Computed values

Na4MoWO8 (F-43m), -1.2% uniaxial strain along [110]
functional: r2SCAN
remark: doubtful
CBM effective mass: 8.02 m0

Ge3HfO8 (P-42m, tetragonal)
functional: r2SCAN
CBM effective mass: 0.31 m0

ordered W0.75Mo0.25Se2 (P-6m2, hexagonal), at the lattice parameters of W3MoS8
functional: rVV10
CBM effective mass: 0.39 m0

ordered CsCl0.5Br0.5 (P4mm, tetragonal), -1% biaxial strain parallel to (001)
functional: PBE
CBM effective mass: 0.34 m0